Simulation summary

PBE0-D3(BJ) predicts that gaseous AgCl(NCMe) (NCMe: acetonitrile) has a dipole moment of the molecule, μ of 12.12 D, an energy of the highest occupied molecular orbital of -6.74 eV, a theoretical HOMO–LUMO gap of 5.71 eV, an E_ZPE of 125.4 kJ/mol, a standard entropy S° at 298 K of 348 J/(mol K) and a wavenumber of the strongest IR-active mode in the harmonic approximation of 1457 cm^-1.

RPBE + dilute-defect thermodynamics gives interstitial aluminum in Al3Y (space group P63/mmc) (interstitial void site, not a split interstitial, lowest-energy configuration found) (remark: not checked against measurements) an E_f^eff (300 °C, stoichiometric) of 3.05 eV, an apparent defect formation energy at 300 °C, 0.2 at.% excess Al of 2.69 eV and an apparent defect formation energy at 300 °C, 0.2 at.% excess Y of 3.70 eV.

HSE06 on r2SCAN+rVV10 geometries predicts that Hf0.5Zr0.5O2 (polar orthorhombic Pca2₁) doped with La on 6.25% of the cation sublattice and charge-balanced by vacancies on 1.56% of O sites ((001) thin film, in-plane biaxial strain -3%, one Hf15Zr15La2O63 quasirandom supercell, homogeneous ferroelectric switching along the Pbcm path in which O²⁻ penetrates the cation planes) has a theoretical energy gap (at the transition state) of 4.95 eV.

HSE06 on r2SCAN geometries gives an O atom (bonded to 3 In and 1 Ga at 2.11 to 2.23 Å) in InGaZnO4 in a low-density amorphous state at 5.53 g/cm³ (no defects, quench #8) (remark: such values missed their lab check; a learned potential made the glass) a ¹⁷O quadrupole coupling C_Q (eQV_zz/h) of -2.43 MHz.

RPBE gives threefold-coordinated Si atom bonded to two Si and one O, close to the interface of HfO2/SiO2 on Si(001) (0.6 Å into the Si from interface 1, the upper (001) face of Si against SiO2, total charge 0, reaction: Si-H + H2O → Si-OH + H2) (remark: one path at one site in one model; the products have a lower arrangement; not checked against measurements) a final-state energy relative to the isolated neutral passivated site and gas-phase H2O of 0.89 eV.

HSE06 hybrid DFT predicts that interstitial germanium (Ge_i) diffusion in m-zirconium dioxide (path: the lowest for long-range travel within one plane, charge +4) (remark: a rival form or path lies close; not checked against measurements) has a lowest eigenvalue of the saddle-point elastic dipole tensor relative to the orientation-averaged ground state (positive for lattice expansion) of -15.3 eV, an intermediate principal component of the activation elastic dipole, saddle point minus orientation-averaged ground state (positive if it expands the crystal) of 8.7 eV and a largest principal value of the saddle-point elastic dipole tensor relative to the orientationally averaged ground-state dipole tensor (positive for lattice expansion) of 18.6 eV.

BEEF-vdW on rescaled rev-vdW-DF2 geometries gives the In_Co defect 0.7 Å beneath the Si-terminated (111) surface of CoSi2 (relaxed In position: off-site) (remark: the same calculation in rev-vdW-DF2 missed its lab check on pure metals; the thin clean slab is slightly more stable with its upper planes slid; reference state: metastable, as a structure with a displaced host atom lies lower) a segregation energy ΔE_seg referenced to a like site 3.8 Å beneath the surface (negative values favour this site) of -2.89 eV.

rev-vdW-DF2 gives the band of the bend of OH bonded to Si (the highest in wavenumber of 3 such; one mode per cell) at the reacting site before the step Hf-O-H* + HfCl4 → Hf-O-HfCl3* + HCl (earlier: HfCl4 binds at O-H and loses Cl as HCl, then H2O replaces the grafted group's Cl with OH, releasing HCl (three times)) on (101) surface of α-cristobalite SiO2 with 4.9 Q³ silanols/nm² (1.6 nm² surface cell) (remark: such values missed their lab check in r2SCAN+rVV10) a harmonic vibrational frequency of 1074 cm^-1.